DFT results

IrNi3GeSi3 (Pm) was studied in PW91, where its average DOS within approximately ±0.2 eV of the Fermi level equals 0.275 states/eV per atom.